DFT results

compound; space group; system; functional; computed Eg^dir [eV]
ScGaN2; R-3m; on the lattice of ScInN2; GW (G0W0 from PBE); 2.823